Calculated properties

Compound & Symmetry & System & Theory & Remark & Electron affinity [eV] \\
\hline
As$_2$Sb$_2$SeS$_5$ & - & two-dimensional (2D) nanosheet & revPBE & doubtful & 4.60 \\
SnSi & Pmma & (100) surface, 10.5 Å film, hydrogen-capped & DFT-PBE & - & 3.68 \\
MgC2 & I4/mmm & (001) surface, 11.3 Å film & DFT-PBE & - & 4.36 \\
boron nitride & - & Se$_\text{N}$ center in a sheet, 1 in every 16 substituted & DFT-PBEsol & doubtful & 2.69 \\
MoSTe & R3m & sheet, 1 layer & HSEsol & doubtful & 3.23 \\
monoclinic hafnium titanate & #4 & (100) facet, 4.9 Å slab & AM05 & - & 4.50 \\
ZrNBr & - & sheet & HSE06@PBE & - & 3.83 \\
BSb & - & (110) film, about 8 Å thick & hybrid DFT (HSE06) & - & 4.27 \\